At the DFT-PBEsol level, BeCd4Te5 [Imm2] shows a formation energy of -0.4 eV/atom.
According to MS1, Al_Mg (11-fold site) in Ag2CuMg4 [R-3m] (1-in-16 replacement) (remark: doubtful: it includes the strain energy of another functional's geometry) has a substitution energy of 0.0 eV.
According to optPBE-vdW, v_C^× (next to 6 Hf) in C2Hf3Sn2Zr [P3m1] (pure-element reservoirs, 32-atom supercell) (remark: doubtful: it includes the strain energy of another functional's geometry) has a formation energy of 3.4 eV.
At the DFT-HSE06 level, the (010) surface of AlO4W [Cmmm] (10.0 Å thick layer) shows a calculated band gap of 0.0 eV.
At the DFT-HSE06 level, Al_Ga^× (site 2 of 2) in AlGa3N2P2 [Amm2] (pure-element reservoirs, 32-atom supercell) (remark: doubtful: it includes the strain energy of another functional's geometry) shows a formation energy of -1.1 eV.
At the PET-MAD-S 1.6 (machine-learned potential) level, v_Ru^× (site 1 of 2) in AgAl7Pt5Ru2 [Cm] (pure-element reservoirs, 45-atom supercell) shows a formation energy of 1.5 eV.
At the DFT-r2SCAN level, Ta_In in chalcopyrite AgInS2 (1-in-8 replacement) shows a substitution energy of 0.9 eV.
At the PET-MAD-S 1.6 (machine-learned potential) level, Al_Pd^× (12-fold site) in AlPd3 [P4/mbm] (32-atom cell, Pd-rich growth conditions) shows a formation energy of 1.8 eV.
According to r²SCAN0, v_Ta^× (site 1 of 2) in LuO8ScTa2 [P2] (supercell of 24 atoms) has a calculated widest gap near the Fermi level of 3.187 eV, a calculated gap between filled and empty levels of 1.712 eV, a net spin moment of the cell of 1 μB and a largest spin moment on one atom of 0.239 μB.
At the DFT-HSE06 level, neutral Cu on the B site (site 2 of 4) in Li6CuB4O10 [P1] (42-site supercell) (remark: doubtful) shows a calculated widest gap near the Fermi level of 2.570 eV.
According to DFT-HSE06, F6LiRbRh [P312] (remark: doubtful: the run may have ended in a false, metastable or unconverged electronic or spin state) has a largest spin moment on one atom of 0.592 μB.
At the DFT (LDA) level, the (110) surface of MnAuCuAl [F-43m] (4.3 Å film) (remark: doubtful) shows a spin polarisation near the Fermi level of -19.29 %.